Simulation summary

Crystal & Symmetry & Case & Functional & Remark & Result \\
\hline
CrPt5 & P4/mmm & +0.5% biaxial strain in the (001) plane & PBEsol & - & energy relative to the unstrained structure 0.885 meV atom⁻¹; mean biaxial stress (tension positive) 1.936 GPa \\
ordered TiMo₀.₅W₀.₅Ag₃Al₃ & Fmmm, #69 & uniaxially strained by +2.4% along [010], zero transverse strain & PET-OMAD-S (machine-learned potential) & - & energy relative to the unstrained structure 4.683 meV atom⁻¹; uniaxial stress σ (positive in tension) 3.942 GPa \\
moganite (SiO₂) & - & uniaxially strained by +3% along [100], zero transverse strain & PBEsol & - & energy relative to the unstrained structure 1.787 meV atom⁻¹; uniaxial stress σ (positive in tension) 2.043 GPa \\
K₂TeBrCl₅ & I4mm, #107 & uniaxial strain ε = -1.2% along [100] & PBEsol & - & energy relative to the unstrained structure 0.479 meV atom⁻¹; uniaxial stress σ (positive in tension) -0.247 GPa \\
Ba₄Zr₃S₁₀ & I4/mmm, #139 & uniaxial strain ε = +1.5% along [110] & CHGNet 0.3.0 (machine-learned potential) & - & energy relative to the unstrained structure 0.886 meV atom⁻¹; uniaxial stress σ (positive in tension) 0.643 GPa \\
Na₂NiO₂ & Immm, #71 & -1.5% equibiaxial strain in (100), other strain components zero & MACE-MPA-0 (machine-learned potential) & - & energy relative to the unstrained structure 2.364 meV atom⁻¹; mean biaxial stress (tension positive) -1.917 GPa \\
hexagonal Al₄SiC₄ & - & uniaxial strain ε = -1% along [0001] & SevenNet-l3i5 (machine-learned potential) & - & energy relative to the unstrained structure 1.087 meV atom⁻¹; uniaxial stress σ (positive in tension) -3.044 GPa \\
Li₂CaPbCl₆ & R3, #146 & uniaxial strain ε = +3% along [0001] & PBEsol & - & energy relative to the unstrained structure 1.381 meV atom⁻¹; uniaxial stress σ (positive in tension) 0.724 GPa \\
AgIn₈Bi₂ & C2/m, #12 & -3.6% equibiaxial strain in (100), other strain components zero & PBEsol & doubtful & energy relative to the unstrained structure 24.68 meV atom⁻¹ \\
PtPd₂NiGe₄ & Pm, #6 & uniaxial strain ε = +1.5% along [001] & PET-OMat-S (machine-learned potential) & - & energy relative to the unstrained structure 1.092 meV atom⁻¹; uniaxial stress σ (positive in tension) 1.409 GPa \\
TiIn2AlO6 & R3 & -2% biaxial strain in the (0001) plane & MACE-MPA-0 (machine-learned potential) & - & energy relative to the unstrained structure 9.254 meV atom⁻¹; mean biaxial stress (tension positive) -6.665 GPa \\
Cs₃RhF₆ & C2/m, #12 & uniaxial strain ε = +2% along [010] & SevenNet-0 (machine-learned potential) & - & energy relative to the unstrained structure 0.460 meV atom⁻¹; uniaxial stress σ (positive in tension) 0.324 GPa \\